Calculated properties

We ran r2SCAN on K2AgAs [Cmcm] and found that its static permittivity is 10.6.

We ran PBEsol on Bi7SbO12 [P1] and found that its static permittivity is 30.2.